r2SCAN run on ScZrTaO6 (100) surface (No. 102), film thickness 4.8 Å finished: E_vac − E_VBM = 8.01 eV
HSE06 run on BaCuP2O7 (P-1), neutral O vacancy (site 6 of 7), 44-atom cell (remark: doubtful: two programs disagree under PBEsol) finished: calculated maximum gap around the Fermi energy = 2.533 eV, calculated ε(lowest unoccupied) − ε(highest occupied) = 2.533 eV, total spin magnetic moment of the cell = 4 μB
PBE0 run on Cd2OS (No. 122), P at the S position (P_{S}), 25% P substitution (remark: doubtful: the run may have ended in a false, metastable or unconverged electronic or spin state) finished: calculated ε(lowest unoccupied) − ε(highest occupied) = 0.000 eV
r²SCAN+D3(BJ) run on Sc5S7 (No. 12), neutral S monovacancy (V_{S}) (site 4 of 4), calculated in a cell of 36 atoms finished: near-Fermi-level density of states (DOS, window half-width ≈ 0.4 eV) = 0.302 states/eV per atom
r2SCAN run on CrCo8 (I4/mmm), Ni substituting for Co (next to 11 Co and 1 Cr), 1 in 24 (remark: doubtful: the cells may be in different spin or electronic states, so their differences needn't come from the stated change) finished: lattice parameter along the a axis = 7.493 Å, unit cell dimension c = 3.523 Å, mean dopant–neighbour distance over the 12 closest atoms = 2.493 Å, relative change in volume per atom = -1.575 %
HSE06 run on Ni5InP (No. 123), Ag at the Ni position (Ag_{Ni}) (12-fold site), substituted fraction x = 1/20 finished: energy of substitution = 0.91 eV
LDA run on ordered Hg0.75Zn0.25Te (No. 7) finished: average volume per atom = 31.1 Å3/atom
RS-DDH run on MgAgCl3 (No. 148), neutral Ag monovacancy (V_{Ag}), calculated in a cell of 40 atoms (remark: doubtful: the run may have ended in a false, metastable or unconverged electronic or spin state) finished: calculated maximum gap around the Fermi energy = 4.710 eV, calculated ε(lowest unoccupied) − ε(highest occupied) = 0.000 eV, largest atomic spin magnetic moment = 0.238 μB
r2SCAN run on GdOs2Si2 (No. 139) (remark: doubtful: it includes the strain energy of another functional's geometry) finished: E_f = -0.76 eV atom⁻¹
r2SCAN run on Ni4Si (110) surface (No. 87), film thickness 7.7 Å finished: near-Fermi-level density of states (DOS, window half-width ≈ 0.2 eV) = 1.200 states/eV per atom
AM05 run on LaCoC2 (010) surface (No. 9), film thickness 8.1 Å finished: electron affinity (EA) = 2.55 eV
PBEsol run on SrMg5 (P6/mmm), neutral Mg-on-Sr antisite, 72-atom cell finished: near-Fermi-level density of states (DOS, window half-width ≈ 0.4 eV) = 0.583 states/eV per atom
HSE06 run on Y2AgSe (No. 63) finished: near-Fermi-level density of states (DOS, window half-width ≈ 0.2 eV) = 0.444 states/eV per atom
HSE06 run on β1-K2UF6 (remark: doubtful: it includes the strain energy of another functional's geometry) finished: E_f = -3.62 eV atom⁻¹
LDA run on CrSiTe3 (No. 148), two-dimensional structure, 1-layer finished: largest atomic spin magnetic moment = 2.854 μB
r²SCAN+rVV10 run on HfCoNiSi3 (No. 160), Au at the Ni position (Au_{Ni}), substituted fraction x = 1/4 finished: energy of substitution = 1.03 eV
PBEsol run on HgPb2Br4 (001) surface (No. 12), film thickness 7.2 Å finished: electron affinity (EA) = 4.65 eV
evGW@r²SCAN run on Rb3NbSe3Te (R3m) finished: calculated maximum gap around the Fermi energy = 3.909 eV, calculated ε(lowest unoccupied) − ε(highest occupied) = 3.909 eV
PBEsol run on Hg8S6TeSe (No. 6) finished: E_f = -0.21 eV atom⁻¹
r2SCAN run on Rh2Ga5 (001) surface (No. 15), film thickness 3.6 Å (remark: doubtful: it includes the strain energy of another functional's geometry) finished: surface energy σ = 1.21 J/m2
HSE06 run on orthorhombic CaGe2O5, Cr at the Ge position (Cr_{Ge}) (6-fold site), substituted fraction x = 1/8 finished: calculated maximum gap around the Fermi energy = 2.578 eV, calculated ε(lowest unoccupied) − ε(highest occupied) = 2.578 eV, total spin magnetic moment of the cell = 2 μB, largest atomic spin magnetic moment = 1.791 μB
HSE06 run on RhNi2Te6 (P-31m), (10-10) surface, 5.8 Å film (remark: doubtful: it includes the strain energy of another functional's geometry) finished: surface energy σ = 0.71 J/m2
LDA (VWN) run on RbKGa2H2 (Cm) finished: calculated energy gap = 0.00 eV
r²SCAN+D4 run on K2BaThS4 (No. 10), Cl at the S position (Cl_{S}) (next to 2 Ba, 3 K and 1 Th), substituted fraction x = 1/16 finished: energy of substitution = 0.31 eV
PET-MAD-S 1.6 (machine-learned potential) run on In2GaAl2N5 (No. 119), neutral Al antisite on the In site (Al_{In}), 50-atom supercell, elemental reference states finished: ΔE_f = -3.07 eV
HSE06 run on BaIn3Bi2 (110) surface (No. 12), film thickness 5.3 Å (remark: doubtful: it includes the strain energy of another functional's geometry) finished: surface energy σ = 0.34 J/m2
HSE06 run on Co4PtNi (11-20) surface (No. 191), film thickness 6.0 Å (remark: doubtful: it includes the strain energy of another functional's geometry) finished: surface energy σ = 1.72 J/m2
r2SCAN run on Ag6Cu (I4/mmm), neutral Ag vacancy (site 2 of 3), 35-atom cell finished: average outward displacement of the defect's nearest neighbors = -0.033 Å, largest atomic shift in the host crystal = 0.038 Å
HISS run on CoPdNi3 (010) surface (No. 8), film thickness 7.6 Å (remark: doubtful: it includes the strain energy of another functional's geometry) finished: surface energy σ = 1.36 J/m2
SevenNet-0 (machine-learned potential) run on ScFeCo2C (P4/mmm), Ni substituting for Co, 1 in 12 finished: energy of substitution = -0.19 eV
LDA run on Mg3Ge2 (No. 127) finished: near-Fermi-level density of states (DOS, window half-width ≈ 0.4 eV) = 0.288 states/eV per atom
HSE06 run on MgPtIn (F-43m), (110) surface, 11.1 Å film (remark: doubtful: it includes the strain energy of another functional's geometry) finished: surface energy σ = 0.94 J/m2